At the HSE06 on r2SCAN+rVV10 geometries level, the 180° domain wall on (11-20) in wurtzite GaP (the armchair inversion boundary) (remark: not checked against measurements; small changes of the gap are unreliable) shows a computed band gap (of a single domain, on the supercell's k-mesh) of 2.13 eV, a computed band gap (with the walls, on the supercell's k-mesh) of 2.14 eV, a valence band edge relative to a single domain's of -0.03 eV and a conduction band edge relative to a single domain's of -0.02 eV.

At the PBE0-D3(BJ) level, the gas-phase reaction SiH3N(C(CH3)(NCH(CH3)2))(CH(CH3)2) → CH3CH(CH3)NC(CH3)NC(CH3)CH3 + SiH4 (remark: the same calculation in ωB97M-V missed its lab check on main-group barriers) shows an activation enthalpy at 298 K (one step) of 217.9 kJ/mol and an activation entropy at 298 K and 1 bar (one step) of -9 J/(mol K).

At the ωB97X-D3(BJ) level, the gas-phase ligand exchange Ir(acac)(CO)2 + Si2H6 → IrH(CO)2 + CH3C(O)CHC(CH3)OSiH2SiH3 (acac: acetylacetonate) shows a transition-state entropy at 298 K and 1 bar (relative to the separated reactants, singlet path, step 1 of 2) of -156.8 J/(mol K) and a zero-point contribution to the transition-state enthalpy (relative to the separated reactants, singlet path, step 1 of 2) of 0.8 kJ/mol.

At the r²SCAN level, a Cr interstitial defect in sapphire (aluminum(III) oxide) (remark: the guest may have taken a host atom's site) shows a distance from the Cr atom to its nearest neighbour, O (charge +4) of 1.77 Å and a distance from the Cr atom to its nearest neighbour, O (charge +3) of 1.90 Å.

According to r2SCAN with semicore states, an O atom (bonded to 3 Ga at 1.84 to 1.93 Å) (the lower in coupling of 2 such) in amorphous gallium zinc oxide with an atomic Ga:Zn ratio of 5:1 (defect-free, quenched sample 2) (remark: such values missed their lab check; a learned potential made the glass) has a quadrupole coupling C_Q of ¹⁷O of 5.04 MHz.

At the r²SCAN level, the Σ53 (6-41)[11-2] symmetric tilt grain boundary in fcc Cu (remark: may depend on the cell's size) shows a shortest Cu-Cu distance of 2.36 Å.

At the r2SCAN+rVV10 level, HfO2 in the tetragonal P42/nmc structure with Gd replacing 6.25% of the cations, charge-balanced by vacancies on 1.56% of the O sites (clamped to the polar phase's (001) plane at +2% biaxial strain, in its own lowest orientation, one quasi-random Hf30Gd2O63 cell) (remark: the tetragonal cell is distorted, and is tetragonal only on average) shows a mean Bader charge of Gd of 2.22 e, a mean Bader charge of Hf of 2.73 e and a mean Bader charge of O of -1.37 e.

At the PBE0-D3(BJ)//ωB97X-D3(BJ) level, the gas-phase reaction MoO2Br2 + Si(OH)(NH2)3 → MoO(OSi(NH2)3)(OH)Br2 (second reactant: a molecular model of a silanol on nitride; surface modeled: silicon nitride) (remark: not checked against measurements; another of the model's groups binds in the highest saddle, which may lie too low; part of the path wasn't followed, so the barrier may be higher) shows an activation enthalpy at 298 K (from separated reactants, singlet path) of 7.6 kJ/mol.

According to HSE06-D3(BJ)//r2SCAN+rVV10 with a ωB97M-V cluster correction, the reaction O-AlMe2* + OH → O-AlMe(OH)* + Me (ligand's substitution by a radical; following O-H* + AlMe3 → O-AlMe2* + CH4; the grafted Al is bonded to one O and one OH of the surface) on α-cristobalite SiO2(101) with a single-silanol density of 4.9 nm⁻² (1.63 nm² cell) (remark: not checked against measurements) has a transition-state energy (relative to the separated reactants) of -1.98 eV, a reverse barrier (from an intermediate) of 0.45 eV and an overall barrier (largest rise from any state to a later one, desorption included) of 0.22 eV.

According to r2SCAN on HSE06 geometries, Ga-site Cr in hexagonal gallium mononitride (charge +1, spin 1, about C3v symmetry, nucleus: Ga with 4 N at 1.93 to 1.99 Å, 3.2 Å from the atom with the most spin, mean of 6 alike) (remark: the isotropic part lacks core polarization; in a test radical the isotropic part was over 25% off the all-electron value) has an isotropic ⁶⁹Ga hyperfine coupling a of 31.7 MHz and an axial ⁶⁹Ga hyperfine coupling b (A∥ = a + 2b) of 1.78 MHz.

According to r2SCAN+rVV10, an m-HfO2 (001) slab in vacuum (P21/c, 8 cation layers) (bare) (remark: not checked against measurements) has a mean bond length of O bound to 2 cations (at the surface) of 2.03 Å, a mean Bader charge of O bound to 2 cations (at the surface) of -1.28 e, a mean bond length of O bound to 3 cations (at the surface) of 2.04 Å, a mean Bader charge of O bound to 3 cations (at the surface) of -1.27 e, a mean bond length of O bound to 4 cations (at the surface) of 2.23 Å and a mean Bader charge of O bound to 4 cations (at the surface) of -1.37 e.

At the ωB97X-D3(BJ) level, gaseous GaH(PH3)⁻ (doublet, anion of: hydrido(phosphine)gallium) shows a Ga-H distance (center to ligand) of 1.707 Å, a Ga-P distance of 2.549 Å and a H-Ga-P angle of 81 degrees.